crystal & space group & system & theory & remark & dipolar hyperfine constant T for ⁴⁷Ti (A∥ = a_iso + 2T) [MHz] \\
\hline
ferroelectric orthorhombic hafnia & - & Ti_Hf–V_O complex, charge +1, spin 1/2, on the O site with 4 Hf at a mean 2.18 Å, about C1 symmetry, nucleus: Ti with 6 O at 1.91 to 2.30 Å, part of the defect and with the most spin & PBEsol on HSE06 geometries & transition-metal guests' couplings missed their lab check; the electron may be partly the host's own; the orbital term is left out, and may be large & 11.4 \\
wurtzite AlN & P63mc & C on N's site next to Ti on Al's site, charge +1, spin 1/2, about C3v symmetry, nucleus: Ti with 3 N at 1.92 Å and 1 C at 1.97 Å, part of the defect, 1.97 Å from the atom with the most spin & HSE & transition-metal guests' couplings missed their lab check; the orbital term is left out, and may be large & -7.90 \\